With r²SCAN, we obtain for the junction between the nitrogen-terminated (111) face of rock-salt TaN and the (111) face of face-centered cubic rhodium (from bottom to top, interface supercell of 3:4 surface cells, strain no more than 0.1%, close-packed rows 30° off those of the crystal before) (remark: an idealized interface; a layer is distorted or partly rebuilt) a net Q_Bader/A of the bottom TaN of 4.6 e/nm² and a Bader charge transfer per unit area, top Rh (positive when this Rh donates electrons) of -4.6 e/nm².